We ran G₀W₀@r2SCAN on ZrGeO4 in I41/a and found that its computed least direct gap by G0W0, before the exciton is 6.48 eV. When Zr3GeN2 in P63/mmc, hexagonal is calculated with r2SCAN meta-GGA, the computed band gap is 0.0 eV. We ran r2SCAN meta-GGA on ordered Hf0.5Zr2.5Zn2 in P4/mmm, tetragonal and found that its energy of formation is -0.2 eV per atom. We ran Meep, on r2SCAN+rVV10 with the gap of HSE06 on AuSbTe in C2/c, monoclinic and found that its wire grid's extinction ratio at 248 nm is 21.8 dB and its wire grid's transmittance at 248 nm is 48 %. When Fe7Co4Ga in P-1 is calculated with r2SCAN meta-GGA, the computed band gap is 0.0 eV. We ran r2SCAN meta-GGA on SrLaCuSi3 in Cmmm, orthorhombic and found that its energy of formation is -0.7 eV per atom. We ran r2SCAN meta-GGA on cadmium selenide in P3221, trigonal and found that its bulk modulus is 32 GPa. In the lab, CdSe (P63mc) shows a bulk modulus of 53.2 GPa (ultrasonics). We ran r2SCAN meta-GGA on ScNb2C3 in P-3m1 and found that its mean ε2 of the transitions between bands from 800 to 2500 nm is 18.8, its mean absorption of a small sphere in water from 700 to 1350 nm is 9.9 μm² per μm³ and its mean absorption of a small sphere in water from 400 to 700 nm is 11.0 μm² per μm³. When La4As3S in Cmmm, orthorhombic is calculated with r2SCAN, with independent particles, the film's extinction coefficient k at 193 nm is 2.13 and the film's refractive index n at 193 nm is 2.09. When the (111) surface of LuWN2 in Pnma is calculated with r2SCAN+rVV10, the work function is 3.6 eV. When tetragonal magnesium cobalt hydride is calculated with r2SCAN meta-GGA, the shear modulus is 60 GPa and the Young's modulus is 143 GPa. When orthorhombic indium molybdate (gap: HSE06, wavelength: 589, thickness: 500) is calculated with an independent-particle absorption spectrum (r2SCAN, shifted to HSE06's gap), the computed height of the onset of absorption above the band gap is 0.07 eV, the refractive index at 589 nm is 1.83 and the birefringence at 589 nm is 0.007. We ran r2SCAN with the gap of HSE06, with independent particles on wolframite-type ScNbO4 in P2/c and found that its film's extinction coefficient k at 193 nm is 1.22 and its film's refractive index n at 193 nm is 2.89. When Ac(CN2)Cl in P21/m, monoclinic is calculated with HSE06 hybrid DFT, the volume is 17 Å³ per atom. When Y4ZrRh5 in P4/mmm is calculated with r2SCAN, from the optical spectrum, the plasma energy of the free electrons is 4.10 eV. We ran r2SCAN meta-GGA on SrMg2O3 in Immm, orthorhombic (no spin) and found that its computed band gap is 4.1 eV. We ran r2SCAN meta-GGA on TbAgOS in P4/nmm, tetragonal and found that its density is 7.61 g/cm³ and its energy above competing phases is 62 meV/atom. We ran r2SCAN+DMFT at 600 K with a fixed double counting on C15 ZrCo2 in Fd-3m and found that its daylight transmittance of a metal's 10 nm film by DMFT is 14 %, its paramagnet's gap in DMFT's optics is 0.0 eV, its weight of the conductivity under 0.5 eV by DMFT, as a share of the bands' is 97 %, its absorption coefficient at 5000 nm by DMFT is 29.1 per μm, its reflectance at 5000 nm by DMFT is 86 % and its solar absorptance of a flat surface by DMFT is 32.1 %. When YMgCu4 in F-43m is calculated with r2SCAN meta-GGA, the volume is 15 Å³ per atom. We ran r2SCAN+rVV10 on the (001) surface plane of PdTe5 in P2/m, monoclinic and found that its surface energy is 0.3 J/m². We ran GGA-PBEsol on La7Ni3 in P63mc, hexagonal and found that its bulk modulus is 45 GPa. When Hf3C2As in P63/mmc (wavelength: 550, thickness: 10) is calculated with r2SCAN, from the optical spectrum, the plasma energy of the free electrons is 4.42 eV. We ran AMSET (on HSE06's bands) on Hg2ZnS3 in Cmc21, orthorhombic and found that its mobility of electrons in the photodiode is 313.2 cm²/(V s) and its mobility of holes in the photodiode is 16.2 cm²/(V s). When Cu2MgGeTe4 in I-4 is calculated with HSE06 hybrid DFT, the computed least direct gap is 0.80 eV.